| crystal | space group | system | functional | remark | ΔE_sub [eV] |
|---|---|---|---|---|---|
| trigonal indium gallium phosphide (InGa2P3) | P3m1 | substitutional Cd impurity at the Ga site (CdGa) (site 1 of 2), site fraction 1/8 | SevenNet-0+D3(BJ) (machine-learned potential) | - | 1.04 |
| monoclinic indium gallium antimonide (InGa4Sb5) | Cm | substitutional Al impurity at the Ga site (AlGa) (site 2 of 4), site fraction 1/12 | SevenNet-0 (machine-learned potential) | - | -0.12 |
| monoclinic BrCdS2Sb | C2/m | substitutional Bi impurity at the Cd site (BiCd) (next to 4 Br and 2 S), site fraction 1/6 | WC | doubtful: it includes the strain energy of another functional's geometry | 1.44 |
| L12 Ag3In | - | substitutional Ge impurity at the In site (GeIn), site fraction 1/8 | r²SCAN+rVV10 | - | 0.83 |